Calculated properties

PBEsol on HSE06 geometries run on 4H-SiC (P63mc), Mg on Si's site next to vanadium (V, which isn't a vacancy) on Si's site, 4H polytype, charge 0, spin 1/2, on the hexagonal site of Si and the quasi-cubic site of Si, about C1 symmetry, nucleus: Si with 4 C at 1.85 to 1.89 Å, 1.85 Å from the atom with the most spin, the lower in isotropic coupling's size of 2 such (remark: the isotropic part lacks core polarization) finished: isotropic HFCC of ²⁹Si = 14.6 MHz, A_dip(²⁹Si) (A∥ = A_iso + 2A_dip) = 0.15 MHz